Computed values

## electrode reaction [VO2F(OH)]⁻ + H2O + H⁺ + e⁻ ⇄ [VOF(OH)2(H2O)]⁻ (aqueous)
ωB97M-V/SMD//B3LYP-D4 with no outer waters results
remark: this method missed its lab check; the method's mean absolute error on like measurements is 0.49 V
standard reduction potential on the SHE scale: 0.45 V

## reduction [Cu(C2H4NO2)(H2O)3]⁺ + e⁻ = [Cu(C2H4NO2)(H2O)] + 2 H2O in aqueous solution, ligand, in any protonation state: acetohydroxamate
r²SCAN-D4/SMD//B3LYP-D4 with no outer waters and a literature proton hydration energy results
remark: the same calculation in ωB97M-V/SMD missed its lab check; the method's mean absolute error on like measurements is 0.26 V
standard reduction potential on the SHE scale: -0.20 V

## aqueous [TeO2F3(OH)]²⁻ + 2 H⁺ + 2 e⁻ → [TeOF3(OH)]²⁻ + H2O
ωB97M-V/SMD//B3LYP-D4 with 12 explicit outer waters plus a DLPNO-CCSD(T) correction found without them results
remark: the method's mean absolute error on like measurements is 0.08 V
standard reduction potential on the SHE scale: 1.03 V

## aqueous half-reaction [TeOF4(OH)]⁻ + 2 H⁺ + 2 e⁻ ⇌ [TeF4(OH)]⁻ + H2O
PBE0-D3(BJ)/SMD//B3LYP-D4 with no outer waters results
remark: the same calculation in ωB97M-V/SMD missed its lab check; the method's mean absolute error on like measurements is 0.38 V
standard reduction potential on the SHE scale: 1.28 V

## aqueous reduction [CrF3(H2O)3] + e⁻ → [CrF3(H2O)2]⁻ + H2O
PBE0-D3(BJ)/SMD//B3LYP-D4 with 12 explicit outer waters results
remark: the method's mean absolute error on like measurements is 0.19 V
standard reduction potential on the SHE scale: -0.64 V

## the aqueous half-reaction [Cu(NH3)5(H2O)]³⁺ + e⁻ ⇌ [Cu(NH3)5]²⁺ + H2O
ωB97M-V/SMD//B3LYP-D4 with 12 explicit outer waters results
remark: the method's mean absolute error on like measurements is 0.19 V
standard reduction potential on the SHE scale: 2.08 V

## the aqueous half-reaction [TeOF2(OH)3]⁻ + 2 H⁺ + 2 e⁻ ⇌ [TeF2(OH)3]⁻ + H2O
ωB97M-V/SMD//B3LYP-D4 with 12 explicit outer waters results
remark: the method's mean absolute error on like measurements is 0.19 V
standard reduction potential on the SHE scale: 1.09 V

## one-electron reduction of aqueous [WOF4(OH)]⁻ to [WOF4(OH)]²⁻
r²SCAN-D4/SMD//B3LYP-D4 with 12 explicit outer waters results
remark: the method's mean absolute error on like measurements is 0.30 V
standard reduction potential on the SHE scale: -0.54 V

## one-electron reduction of aqueous [TiCl5(H2O)]⁻ to [TiCl5(H2O)]²⁻
r²SCAN-D4/SMD//B3LYP-D4 with 12 explicit outer waters results
remark: the method's mean absolute error on like measurements is 0.30 V
standard reduction potential on the SHE scale: -0.13 V

## 0/−1 couple of [TiCl(OH)3(H2O)2] in water
ωB97M-V/SMD//B3LYP-D4 with 12 explicit outer waters results
remark: the method's mean absolute error on like measurements is 0.19 V
standard reduction potential on the SHE scale: -0.27 V

## aqueous [TeOF5(OH)]²⁻ + 2 H⁺ + 2 e⁻ → [TeF5(OH)]²⁻ + H2O
ωB97M-V/C-PCM//B3LYP-D4 with no outer waters results
remark: the same calculation in ωB97M-V/SMD missed its lab check
standard reduction potential on the SHE scale: 1.29 V

## one-electron reduction of aqueous [NiF4(H2O)2]⁻ to [NiF4(H2O)2]²⁻
ωB97M-V/SMD//B3LYP-D4 with 12 explicit outer waters results
remark: the method's mean absolute error on like measurements is 0.19 V; a species may have a lower form
standard reduction potential on the SHE scale: 2.33 V

## aqueous half-reaction [Cu(NO3)3(H2O)2]⁻ + e⁻ ⇌ [Cu(NO3)3]²⁻ + 2 H2O, ligand, in any protonation state: nitrate
ωB97M-V/SMD//B3LYP-D4 with no outer waters and a literature proton hydration energy results
remark: this method missed its lab check; the method's mean absolute error on like measurements is 0.49 V
standard reduction potential on the SHE scale: 0.51 V

## single-electron reduction of neutral [Cu(C4H4O5)(H2O)5] to [Cu(C4H4O5)(H2O)3]⁻ with dissociation of 2 H2O (aq), ligand, in any protonation state: L-malate
ωB97M-V/C-PCM//B3LYP-D4 with no outer waters and a literature proton hydration energy results
remark: the same calculation in ωB97M-V/SMD missed its lab check
standard reduction potential on the SHE scale: 0.25 V

## electrode reaction [Sn(C2O4)(OH)3(H2O)]⁻ + 2 H⁺ + 2 e⁻ = [Sn(C2O4)(OH)]⁻ + 3 H2O in water, ligand, in any protonation state: oxalate
r²SCAN-D4/SMD//B3LYP-D4 with no outer waters results
remark: the same calculation in ωB97M-V/SMD missed its lab check; the method's mean absolute error on like measurements is 0.26 V
standard reduction potential on the SHE scale: 0.20 V

## the aqueous half-reaction [Cu(C2H4NO2)2(H2O)2] + e⁻ ⇌ [Cu(C2H4NO2)2]⁻ + 2 H2O, ligand, in any protonation state: glycinate
r²SCAN-D4/SMD//B3LYP-D4 with 12 explicit outer waters results
remark: the method's mean absolute error on like measurements is 0.30 V
standard reduction potential on the SHE scale: -0.45 V

## one-electron reduction of aqueous [Ru(C10H12N2O8)(H2O)]⁻ to [Ru(C10H12N2O8)(H2O)]²⁻, ligand, in any protonation state: ethylenediaminetetraacetate
r²SCAN-D4/SMD//B3LYP-D4 with 12 explicit outer waters results
remark: the method's mean absolute error on like measurements is 0.30 V; a structure keeps a stray imaginary mode
standard reduction potential on the SHE scale: -0.27 V

## 0/−1 couple of [TiF(OH)3(H2O)2] in water
r²SCAN-D4/SMD//B3LYP-D4 with 12 explicit outer waters results
remark: the method's mean absolute error on like measurements is 0.30 V
standard reduction potential on the SHE scale: -1.22 V

## aqueous [VOF(OH)(H2O)3] + H⁺ + e⁻ ⇌ [VF(OH)2(H2O)3]
r²SCAN-D4/SMD//B3LYP-D4 with 12 explicit outer waters results
remark: the method's mean absolute error on like measurements is 0.30 V; a structure keeps a stray imaginary mode
standard reduction potential on the SHE scale: 0.14 V

## aqueous half-reaction [TiOCl(H2O)4]⁺ + e⁻ ⇌ [TiCl(OH)2(H2O)3]
r²SCAN-D4/SMD//B3LYP-D4 with 12 explicit outer waters results
remark: the method's mean absolute error on like measurements is 0.30 V
standard reduction potential on the SHE scale: -0.78 V